Simulation summary

Calculations on Tl substituting for Al in SrNiAl2 [Cmcm] (1 in 16) with DFT-r2SCAN yield a lattice constant a of 4.124 Å, a unit-cell parameter b of 11.37 Å, a unit-cell edge length c of 7.195 Å, a ⟨d⟩ from the doped site to its 6 NNs of 2.784 Å and a volume change per atom of 0.985 %.
Calculations on ScTiIr [P-62m] with DFT-PBEsol yield a compression modulus of 144 GPa.